Simulation summary

DFT (r2SCAN) gives a (001) film of HfZr2Rh3 (around 15 Å in thickness, indices relative to the ordered structure's axes, outermost Rh exchanged for Co) a DOS within ~0.2 eV of EF of 0.503 states/eV per atom.

HISS predicts that the (11-20) surface plane of trigonal Sc3HfSn2C2 (space group P3m1, trigonal) (film 5.0 angstroms in thickness) has a DOS within ~0.2 eV of EF of 0.217 states/eV per atom.

DFT-PBEsol predicts that the Ni_Li defect (site 2 of 2) in monoclinic Li3AlGa2O6 (space group C2/m, monoclinic) (site fraction 1/12) has a substitution energy of 4.82 eV.

PET-OMat-S (machine-learned potential) gives orthorhombic ordered KNa1.5Li0.5NiO2 (space group C222, orthorhombic) a maximum zone-centre vibrational frequency of the computational cell of 659.2 cm^-1 and a ΔE_mix vs. I4/mmm KNa2NiO2 and I4/mmm KLi2NiO2 of 12.68 meV atom⁻¹.

SG4 gives a (001) film of MgY2Se3 (ca. 9 Å thick, in the ordered crystal's own setting) a workfunction of 2.26 eV.

HISS+SOC predicts that the (11-20) surface plane of rhombohedral ordered Sn0.25Ge0.75Se0.75Te0.25 (space group R3m, rhombohedral) (film 4.0 angstroms in thickness) has an electron affinity (EA) of 3.78 eV.

r2SCAN+rVV10 gives Rb2FeH4 (space group I4/mmm) (remark: doubtful: it includes the strain energy of another functional's geometry) a heat of formation of 0.04 eV atom⁻¹.

DFT-PBEsol predicts that the (11-20) surface of KAuCl2 (space group P63/mmc) (5.0 Å film) has a surface energy σ of 0.09 J m-2.

r2SCAN+SOC gives hexagonal ZrTaW4 (space group P6_3mc, hexagonal) a heat of formation of -0.01 eV atom⁻¹.

hybrid DFT (HSE06) predicts that a neutral Hf vacancy (next to 1 C and 5 N) in Hf5CN4 (space group I4/mmm) (50-atom cell) has a DOS within ~0.4 eV of EF of 0.205 states/eV per atom.

PET-OMat-S (machine-learned potential) gives the Cl_Te defect in tetragonal Ga2S2Te (space group I4_1md, tetragonal) (site fraction 1/6) a substitution energy of -0.33 eV.

DFT-PBEsol predicts that the Ni_Rh defect in tetragonal Fe5RhPt2 (space group I4/mmm, tetragonal) (site fraction 1/4) has a cell parameter a of 5.242 Å, a c lattice constant of 7.337 Å, a ⟨d⟩ from the doped site to its 12 NNs of 2.577 Å and a relative variation of the volume per atom of -0.820 %.

BLYP gives the Mn_Mg defect (next to 4 In and 8 Mg) in tetragonal ordered Mg3In0.5Al0.5 (space group P4/mmm, tetragonal) (site fraction 1/24) (remark: doubtful: it includes the strain energy of another functional's geometry) a substitution energy of 0.59 eV.

r2SCAN+rVV10 gives Nb substituting for Si in Zn2SiO4 (space group I-42d) (1 in 4) (remark: doubtful: a missing or small moment may come from starting with too little spin, or none) a computed ε(lowest unoccupied) − ε(highest occupied) of 0.000 eV.

DFT (r2SCAN) gives the (110) surface plane of cubic Mn2FeGa (space group F-43m, cubic) (film 4.0 angstroms in thickness) a workfunction of 4.42 eV.

DFT (r2SCAN) predicts that cubic CoC (space group Fm-3m, cubic) has a volume of 7.9 Å^3/atom.

DFT-PBEsol gives rhombohedral BaMg2Au4Zn (space group R-3m, rhombohedral) a DOS within ~0.4 eV of EF of 0.383 states/eV per atom.

r2SCAN-L gives Ga substituting for Al in TaIr3Al2 (space group P4/mmm) (1 in 8) a DOS within ~0.4 eV of EF of 0.302 states/eV per atom.

r2SCAN+D4 gives orthorhombic FrNa2P (space group Pmmn, orthorhombic) a computed largest Eg near the Fermi energy of 0.451 eV and a computed ε(lowest unoccupied) − ε(highest occupied) of 0.451 eV.

optB88-vdW predicts that the (110) surface plane of cubic TiTaMoRh (space group F-43m, cubic) (film 4.4 angstroms in thickness) (remark: doubtful: it includes the strain energy of another functional's geometry) has a surface energy σ of 2.55 J m-2.

MS1 predicts that the S_N defect in hexagonal Ti4InGeN2 (space group P-6m2, hexagonal) (site fraction 1/8) has a DOS within ~0.4 eV of EF of 0.573 states/eV per atom.

DFT (LDA) predicts that the I_Te defect (site 1 of 3) in monoclinic ordered W0.5Mo0.5S0.5Te1.5 (space group Cm, monoclinic) (site fraction 1/12) has a computed ε(lowest unoccupied) − ε(highest occupied) of 0.000 eV.

vdW-DF2 predicts that the Sb_Mg defect in monoclinic MgCoF5 (space group C2/c, monoclinic) (site fraction 1/8) (remark: not the ground state) has a net μ_spin per cell of 29 μB and a maximum atom-resolved spin moment of 3.093 μB.

PET-OMat-S (machine-learned potential) predicts that rhombohedral Fe6Co (space group R-3m, rhombohedral) has a lowest zone-center optical phonon frequency (negative if imaginary) of 174.8 cm^-1.

r2SCAN+rVV10 gives the (001) surface plane of monoclinic KHgS (space group C2/m, monoclinic) (film 21.3 angstroms in thickness) (remark: doubtful: it includes the strain energy of another functional's geometry) a surface energy σ of 0.27 J m-2.

DFT (r2SCAN) gives the Cu_Ni defect in monoclinic La2NiPtO6 (space group C2/m, monoclinic) (site fraction 1/4) (remark: not the ground state) a computed largest Eg near the Fermi energy of 0.514 eV and a computed ε(lowest unoccupied) − ε(highest occupied) of 0.193 eV.

DFT-PBEsol gives MgAuZn2 (space group I-4m2) a C13 of 84.45 GPa, a C33 of 115.2 GPa, a C44 of 42.10 GPa, a νH of 0.370, a longitudinal acoustic velocity (polycrystalline average) of 3.713 km s⁻¹ and a transverse sound velocity vt of the polycrystalline aggregate of 1.689 km s⁻¹.

vdW-DF3-opt1 predicts that a neutral Ga-on-Rh antisite (5-fold site) in Sr2Rh3CuGa4 (space group P-4m2) (30-atom cell, from the pure elements) (remark: doubtful: it includes the strain energy of another functional's geometry) has an E_f of 0.69 eV.

r2SCAN+D3(BJ)-ATM gives monoclinic CuC4N2H4Cl2 (space group C2/m, monoclinic) (remark: doubtful) an electron effective mass of 3.06 m_e.

hybrid DFT (HSE06) predicts that Mn5Fe3Co4Sn2Si2 (space group I-42m) (remark: doubtful: the cell isn't fully relaxed) has a net spin moment of 2.28 μ_B/atom.

hybrid DFT (HSE06) predicts that the (10-11) surface of BaFe2H6 (space group P6/mmm) (9.2 Å film) has a workfunction of 3.58 eV.

SOGGA gives a (110) film of NbAu2Ag (about 8 Å thick, with Cu for the outermost Ag) a computed electronic band gap of 0.00 eV.